a single W adatom on Cu(100) under 1.5% of biaxial tension was studied in DFT (PBEsol) (remark: not checked against measurements; functionals disagree on its spin), where its lowest hopping diffusion barrier equals 0.879 eV and its adatom–substrate atom exchange barrier equals 0.334 eV.